Simulation summary

crystal & space group & case & method & calculated band gap [eV] & measured \\
\hline
InAl$_{2}$NAs$_{2}$ & Imm2 & -1.5% biaxial strain in the (100) plane & PBEsol & 0.20 & - \\
γ-CsPbI$_{3}$ & - & +1% biaxial strain in the (001) plane, other dimensions held & DD-RSH-CAM & 3.83 & - \\
ordered Ga$_{0.5}$Al$_{0.5}$N & Pmn2$_{1}$ & -1.5% biaxial strain in the (001) plane & LDA & 3.13 & - \\
AlB$_{3}$P$_{2}$Sb$_{2}$ & Cmm2 & at 3 GPa & LDA & 0.00 & - \\
AlVO$_{4}$ & F-43m & - & BLYP & 3.09 & - \\
AgVO$_{3}$ & R-3 & - & HSE06 & 2.89 & - \\
InGaAsP & R3m & - & HISS & 0.67 & - \\
CdSiN$_{2}$ & I-42d & - & ωB97X & 8.02 & - \\
CsYS$_{2}$ & R-3m & - & LMBJ & 3.20 & - \\
RaAuTeF & P4/nmm & - & LDA & 0.23 & - \\
InGeGaTe$_{3}$ & I4mm & +2% biaxial strain in the (100) plane & PBEsol & 0.00 & - \\
marcasite-type FeSe$_{2}$ & Pnnm & +2% biaxial strain in the (010) plane & LDA & 0.17 & unstrained FeSe2 (Pnnm): band gap = 0.9 eV \\
InAl$_{4}$PAs$_{4}$ & R3m & +3% biaxial strain in the (0001) plane & GW (G₀W₀@r2SCAN) & 1.57 & - \\
K2HgTe2 & I4/mmm & - & GW (G₀W₀@PBEsol) & 2.82 & - \\
galena (PbS) & Fm-3m & - & HSEsol & 0.62 & band gap = 0.42 eV (NaCl type, 300 K, direct) \\
CaCo$_{2}$SiSb & I4mm & -2.4% biaxial strain in the (001) plane & LDA & 0.00 & - \\
Ag$_{2}$LaPtGa & I4mm & on the lattice of Mg2LaPtGa & mBEEF & 0.00 & - \\
Mn2GeSe4 & I-42m & - & GW (G₀W₀@r2SCAN) & 2.04 & - \\
ordered Ge$_{0.25}$Si$_{0.75}$C & P-4m2 & -1.5% uniaxial strain along [001] & HSE06 & 2.29 & - \\
CsLiSnBr$_{5}$Cl & P1 & - & r2SCAN+D3(BJ) & 2.50 & - \\
AuZn$_{3}$ & P6$_{3}$/mmc & - & LDA & 0.00 & AuZn3 (primitive cubic, Pm-3n): band gap = 0 eV (a metal, no gap) \\
Ba4BiTaO8 & Cmmm & - & GW (G₀W₀@r2SCAN) & 2.92 & - \\
Ce$_{3}$AlN & Pm-3m & - & PBEsol & 0.00 & - \\
Al3InP3As & Pmm2 & - & HSE06 & 2.10 & - \\
ScInN2 & P4/nmm & - & vdW-DF & 0.63 & - \\
K2TaNbO6 & Imm2 & - & HSE06 & 3.42 & KTa0.5Nb0.5O3 (alloy): band gap = 3.6 eV \\
ScI$_{3}$ & R-3 & -1.5% biaxial strain in the (0001) plane & DD-RSH-CAM & 3.71 & - \\
V$_{2}$Ru$_{5}$Ir & Amm2 & - & HSE06 & 0.00 & - \\
Cd$_{2}$ZnTe$_{3}$ & P3m1 & - & vdW-DF3-opt2 & 0.52 & - \\
La$_{6}$Pb$_{3}$O$_{2}$ & I4/mmm & - & HSE06 & 0.00 & - \\
ZnTe & - & +1.5% shear strain between [110] and [001] & GW (G₀W₀@PBEsol) & 2.09 & unstrained ZnTe (F-43m): band gap = 2.3 eV (bulk) \\
MgPb$_{4}$Se$_{5}$ & Immm & - & PBE0 & 1.41 & - \\